Calculated properties

| Formula | System | Theory | Remark | Binding energy relative to interstitial F 5.1 Å into amorphous HfO2, bound positive, Fermi level at the amorphous In2O3 valence band edge [eV] | Binding energy (positive if bound) relative to interstitial F 5.1 Å into the amorphous HfO2, Fermi level at mid-gap of amorphous In2O3 [eV] | F binding energy relative to interstitial F 5.1 Å into a-HfO2, positive if bound, EF at the CBM of a-In2O3 [eV] |
|---|---|---|---|---|---|---|
| F-decorated O vacancy near the interface of amorphous HfO2 on amorphous In2O3 | within non-crystalline HfO2, 0.0 Å from interface no. 1 | r2SCAN meta-GGA | one site in one model; a lower structure may be missing; not checked against measurements | 2.44 | 2.44 | 2.44 |